At the r²SCAN, with independent particles level, MnNi15Zn4 [P4/mmm] shows a film k at 193 nm of 1.82 and an index of refraction of the film at 193 nm of 1.21. At the r²SCAN, with independent particles level, DyFe2Ge2 [#139] shows a film k at 193 nm of 2.31, an index of refraction of the film at 193 nm of 1.85 and a thickness giving an optical density (OD) of 3 at a wavelength of 193 nm of 46 nm. At the r²SCAN, with independent particles level, Sc3Pd5 [Cmmm] shows a film k at 193 nm of 2.25, an index of refraction of the film at 193 nm of 1.03 and a thickness giving an optical density (OD) of 3 at a wavelength of 193 nm of 50 nm. At the r²SCAN, with independent particles level, Gd2In5 [#65] shows a film k at 193 nm of 2.15, an index of refraction of the film at 193 nm of 0.80 and a thickness giving an optical density (OD) of 3 at a wavelength of 193 nm of 53 nm. According to r²SCAN, with independent particles, Zr3Co8Cu [#160] has a film k at 193 nm of 2.24, an index of refraction of the film at 193 nm of 1.15 and a thickness giving an optical density (OD) of 3 at a wavelength of 193 nm of 50 nm. At the r²SCAN, with independent particles level, LuMoC2 [R-3m] shows a film k at 193 nm of 2.29, an index of refraction of the film at 193 nm of 1.79 and a thickness giving an optical density (OD) of 3 at a wavelength of 193 nm of 47 nm. According to r²SCAN+rVV10, with independent particles, BaIn3Sn2 [C2/m] has a film k at 193 nm of 1.88 and an index of refraction of the film at 193 nm of 0.45. At the r²SCAN+rVV10, with independent particles level, La2PbHO [#119] shows a film k at 193 nm of 1.56 and an index of refraction of the film at 193 nm of 1.53. At the r²SCAN, with independent particles level, SrNi2P2 [#71] shows a film k at 193 nm of 1.44 and an index of refraction of the film at 193 nm of 1.67. At the r²SCAN, with independent particles level, Tb2Al [#62] shows a film k at 193 nm of 1.79, an index of refraction of the film at 193 nm of 1.19 and a thickness giving an optical density (OD) of 3 at a wavelength of 193 nm of 62 nm. According to r²SCAN, with independent particles, YSc4Se6 [#63] has a film k at 193 nm of 1.92, an index of refraction of the film at 193 nm of 1.94 and a thickness giving an optical density (OD) of 3 at a wavelength of 193 nm of 55 nm. According to r²SCAN, with independent particles, C15 PrPt2 has a film k at 193 nm of 1.97, an index of refraction of the film at 193 nm of 1.74 and a thickness giving an optical density (OD) of 3 at a wavelength of 193 nm of 54 nm. According to r²SCAN, with independent particles, Ti3WN4 [#221] has a film k at 193 nm of 1.73 and an index of refraction of the film at 193 nm of 2.43. At the r²SCAN, with independent particles level, Ca3CdSn3 [#12] shows a film k at 193 nm of 1.93, an index of refraction of the film at 193 nm of 0.93 and a thickness giving an optical density (OD) of 3 at a wavelength of 193 nm of 59 nm. According to r²SCAN+rVV10 with the gap of HSE06, with independent particles, Sc2Te3 (scandium(III) telluride) [#12] has a film k at 193 nm of 1.64 and an index of refraction of the film at 193 nm of 1.70. At the r²SCAN, with independent particles level, Mg14AlBi [P-6m2] shows a film k at 193 nm of 1.57 and an index of refraction of the film at 193 nm of 0.15.